PBEsol, with HSE06's band energies gives stibnite Sb2S3 (space group Pnma) (carriers: electrons) an electron mobility from full matrix elements, along the best axis of 74 cm²/(V s), a weighted electron mobility, the mobility times the density-of-states mass to the power 3/2 of 45 cm²/(V s), a momentum relaxation time of electrons of 9 fs, a size of the Seebeck coefficient with 10¹⁸ electrons per cm³, by that model of 490 μV/K, an acoustic phonons' share of the electrons' resistance, to the nearest 5% of 5 % and an electrons' density-of-states mass on HSE06's bands of 1.26 mₑ.
PBEsol, with HSE06's band energies gives Pb2TeI2 (space group #166) (carriers: electrons) an electron mobility from full matrix elements, along the best axis of 270 cm²/(V s), an electron mobility in the basal plane of 270 cm²/(V s), an electron mobility along c, where the crystal is tetragonal, trigonal or hexagonal of 100 cm²/(V s), a weighted electron mobility, the mobility times the density-of-states mass to the power 3/2 of 32 cm²/(V s), a momentum relaxation time of electrons of 23 fs and a size of the Seebeck coefficient with 10¹⁸ electrons per cm³, by that model of 320 μV/K.
PBEsol, with HSE06's band energies gives TaNaSe2 (space group #194) (carriers: electrons) an electron mobility from full matrix elements, along the best axis of 220 cm²/(V s), an electron mobility in the basal plane, where the crystal is tetragonal, trigonal or hexagonal of 130 cm²/(V s), an electron mobility along c, where the crystal is tetragonal, trigonal or hexagonal of 220 cm²/(V s), a weighted electron mobility of 370 cm²/(V s), a momentum relaxation time of electrons of 47 fs and a size of the Seebeck coefficient with 10¹⁸ electrons per cm³, by that model of 510 μV/K.